Computed values

an As dangling bond (backed by two Ga and one Al) near the interface of Al2O3 on As-terminated GaAs(001) (1.0 Å into the GaAs from interface 2, the lower As-terminated (001) face of GaAs against Al2O3, total charge 0, reaction: As-H + H′2 → As-H′ + HH′) was studied in DFT-HSE06 (remark: one path at one site in one model; more than one step, with one saddle converged; not checked against measurements), where its energy of the transition state with respect to a lone neutral passivated site and a free H2 molecule equals 1.91 eV. a Ge dangling bond with three Ge back-bonds in the near-interface region of Ge(001) covered by HfO2 (0.7 Å into the Ge from interface 2, the lower (001) face of Ge against HfO2, total charge 0, reaction: Ge-H + H′2 → Ge-H′ + HH′) was studied in DFT-r2SCAN (remark: one path at one site in one model; an end point may not be fully relaxed; more than one step, with one saddle converged; not checked against measurements), where its energy of the transition state with respect to a lone neutral passivated site and a free H2 molecule equals 1.23 eV. an N dangling bond (backed by two Si) near the interface of Si3N4 on the polar faces of Al0.25Ga0.75N (4.8 Å into the amorphous Si3N4 from interface 2, the N face, (000-1), of Al0.25Ga0.75N against Si3N4, total charge 0, reaction: N-H + H′2 → N-H′ + HH′) was studied in r²SCAN+rVV10 (remark: one path at one site in one model; more than one step, with one saddle converged; HSE06 and r2SCAN have different tops; not checked against measurements), where its energy of the transition state with respect to a lone neutral passivated site and a free H2 molecule equals 2.14 eV.